Simulation summary

formula; case; theory; remark; result
adsorbed NH on amorphous HfO2 at an OH coverage of 6.7 groups per nm²; coverage 0.84 per nm², intact; r2SCAN+rVV10; "one small patch, and a learned potential made the glass; a bond of the surface opens"; "energy cost of deforming the surface to its adsorbed geometry 1.55 eV; adsorbate preparation energy 0.02 eV; ΔE_int of the deformed adsorbate and slab -3.73 eV; change in nonlocal dispersion energy on adsorption -0.14 eV; ΔZPE of adsorption 0.23 eV; top harmonic vibrational wavenumber of the adsorbate 3484 1/cm"
SiH3(NiPr2) adsorbed on bare Rh(111); coverage 1.01 per nm², intact; r2SCAN+rVV10; at best metastable, as a reacted form is lower in r2SCAN+rVV10; "energy cost of deforming the surface to its adsorbed geometry 0.01 eV; adsorbate preparation energy 0.03 eV; ΔE_int of the deformed adsorbate and slab -1.08 eV; change in nonlocal dispersion energy on adsorption -0.69 eV"
HCl adsorbed on hydroxylated bixbyite Y2O3(111), with 3.1 bridging OH per nm²; coverage 0.52 per nm², intact; r2SCAN+rVV10; at best metastable, as a reacted form is lower in r2SCAN+rVV10; "energy cost of deforming the surface to its adsorbed geometry 0.01 eV; adsorbate preparation energy 0.00 eV; ΔE_int of the deformed adsorbate and slab -0.37 eV; change in nonlocal dispersion energy on adsorption -0.15 eV; ΔZPE of adsorption 0.04 eV; top harmonic vibrational wavenumber of the adsorbate 2898 1/cm"
BCl3 adsorbate on dimerized Si0.5Ge0.5(100), 2×1 reconstruction, every dimer atom carrying exactly one H; coverage 0.82 per nm², intact; r2SCAN+rVV10; one random arrangement of the alloy; "energy cost of deforming the surface to its adsorbed geometry 0.01 eV; adsorbate preparation energy 0.00 eV; ΔE_int of the deformed adsorbate and slab -0.30 eV; change in nonlocal dispersion energy on adsorption -0.22 eV; ΔZPE of adsorption 0.01 eV; top harmonic vibrational wavenumber of the adsorbate 946 1/cm"
HfCp(NMe2)3 adsorbed on hydroxylated anatase TiO2(001), with 4.7 terminal OH per nm²; coverage 0.78 per nm², intact; r2SCAN+rVV10; "the real surface's reconstruction is left out; at best metastable, as a reacted form is lower in r2SCAN+rVV10"; "energy cost of deforming the surface to its adsorbed geometry 0.95 eV; adsorbate preparation energy 0.91 eV; ΔE_int of the deformed adsorbate and slab -2.84 eV; change in nonlocal dispersion energy on adsorption -0.84 eV"
AlF3 on the (101) face of low-cristobalite SiO2 bearing 4.9 single silanol groups per nm²; coverage 0.61 per nm², intact; r2SCAN+rVV10; -; "energy cost of deforming the surface to its adsorbed geometry 0.34 eV; adsorbate preparation energy 0.44 eV; ΔE_int of the deformed adsorbate and slab -2.75 eV; change in nonlocal dispersion energy on adsorption -0.15 eV; ΔZPE of adsorption 0.04 eV; top harmonic vibrational wavenumber of the adsorbate 902 1/cm"
atomic oxygen on the bare Ni(100) surface; coverage 1.04 per nm²; r2SCAN+rVV10; -; "energy cost of deforming the surface to its adsorbed geometry 0.09 eV; ΔE_int of the deformed adsorbate and slab -6.01 eV; change in nonlocal dispersion energy on adsorption -0.11 eV; ΔZPE of adsorption 0.06 eV; top harmonic vibrational wavenumber of the adsorbate 435 1/cm"
NF3 adsorbed on Si(100)-(2×1), with one H on each dimer atom; coverage 0.85 per nm², intact; r2SCAN+rVV10; at best metastable, as a reacted form is lower in r2SCAN+rVV10; "energy cost of deforming the surface to its adsorbed geometry 0.00 eV; adsorbate preparation energy 0.00 eV; ΔE_int of the deformed adsorbate and slab -0.17 eV; change in nonlocal dispersion energy on adsorption -0.13 eV; ΔZPE of adsorption 0.01 eV; top harmonic vibrational wavenumber of the adsorbate 1037 1/cm"
HNEt2 adsorbed on bare NiSi(010), in the setting Pnma, whose b is the shortest axis; coverage 0.89 per nm², intact; r2SCAN+rVV10; "the thin slab distorts; the surface is metastable, as it has a lower form"; "energy cost of deforming the surface to its adsorbed geometry 0.04 eV; adsorbate preparation energy 0.18 eV; ΔE_int of the deformed adsorbate and slab -2.06 eV; change in nonlocal dispersion energy on adsorption -0.47 eV"
NH3(ads) on freestanding ML-MoS2; coverage 0.72 per nm², intact; r2SCAN+rVV10; -; "energy cost of deforming the surface to its adsorbed geometry 0.00 eV; adsorbate preparation energy 0.00 eV; ΔE_int of the deformed adsorbate and slab -0.17 eV; change in nonlocal dispersion energy on adsorption -0.10 eV; ΔZPE of adsorption 0.02 eV; top harmonic vibrational wavenumber of the adsorbate 3590 1/cm"
Pt(MeCp)Me3 adsorbed on Ru(0001), with a full layer of H in fcc hollows; coverage 0.99 per nm², intact; r2SCAN+rVV10; -; "energy cost of deforming the surface to its adsorbed geometry 0.00 eV; adsorbate preparation energy 0.01 eV; ΔE_int of the deformed adsorbate and slab -0.74 eV; change in nonlocal dispersion energy on adsorption -0.55 eV"
MeSO3H adsorbed on amorphous Si3N4 with 4.3 NH2 and 4.3 NH per nm²; coverage 0.86 per nm², intact; r2SCAN+rVV10; "one small patch, and a learned potential made the glass; the surface is metastable, as it has a lower form; at best metastable, as a reacted form is lower in r2SCAN+rVV10"; "energy cost of deforming the surface to its adsorbed geometry 0.13 eV; adsorbate preparation energy 0.03 eV; ΔE_int of the deformed adsorbate and slab -0.82 eV; change in nonlocal dispersion energy on adsorption -0.30 eV"
atomic H adsorbed on bare C54-TiSi2(001); coverage 0.64 per nm²; r2SCAN+rVV10; "the thin slab distorts; the surface is metastable, as it has a lower form"; "energy cost of deforming the surface to its adsorbed geometry 0.10 eV; ΔE_int of the deformed adsorbate and slab -2.69 eV; change in nonlocal dispersion energy on adsorption -0.03 eV; ΔZPE of adsorption 0.17 eV; top harmonic vibrational wavenumber of the adsorbate 1287 1/cm"
Hf(OMe)4 adsorbed on TiN(111), with a full layer of O in the places of the next N; coverage 1.08 per nm², intact; r2SCAN+rVV10; "an idealized termination; at best metastable, as a reacted form is lower in r2SCAN+rVV10; a bond of the surface opens"; "energy cost of deforming the surface to its adsorbed geometry 1.58 eV; adsorbate preparation energy 1.73 eV; ΔE_int of the deformed adsorbate and slab -4.85 eV; change in nonlocal dispersion energy on adsorption -0.61 eV"
Si(OEt)4 adsorbed on bare bixbyite In2O3(111); coverage 0.56 per nm², intact; r2SCAN+rVV10; -; "energy cost of deforming the surface to its adsorbed geometry 0.40 eV; adsorbate preparation energy 2.67 eV; ΔE_int of the deformed adsorbate and slab -5.43 eV; change in nonlocal dispersion energy on adsorption -0.81 eV"
HCOOH adsorbed on the clean Cu(111) surface; coverage 1.14 per nm², intact; r2SCAN+rVV10; -; "energy cost of deforming the surface to its adsorbed geometry 0.05 eV; adsorbate preparation energy 0.07 eV; ΔE_int of the deformed adsorbate and slab -0.72 eV; change in nonlocal dispersion energy on adsorption -0.21 eV; ΔZPE of adsorption 0.01 eV; top harmonic vibrational wavenumber of the adsorbate 3106 1/cm"